Ti6Al7 in P4/m, #83 | r2SCAN | bulk elastic modulus: 117 GPa
LiCu8Al27As18Se18 in P-4m2, #115 | r²SCANh | V/N: 22.2 Å3/atom
ZnTe in P6422, #181 | r²SCAN+rVV10 | formation energy from the elements: -0.39 eV atom⁻¹ [experiment: ZnTe (zincblende (B3), F-43m): formation enthalpy -120 kJ/mol, or -0.624 eV/atom (298 K)]
perovskite DyRhO3, (301)-oriented surface | r2SCAN (remark: may be polar) | surface formation energy: 1.98 J m-2
Zn2Ta2O7 in Fd-3m, #227 | r2SCAN | V/N: 11.9 Å3/atom
InGe2SbTe5 in P3m1, #156, (0001)-oriented surface | r²SCAN+rVV10 | surface formation energy: 0.15 J m-2
Ac3InS6 in Cmc21, #36 | r²SCAN+rVV10 | formation energy from the elements: -2.12 eV atom⁻¹
Mg2HgCdSe4 in I-42m, (102) surface | r2SCAN | surface formation energy: 0.40 J m-2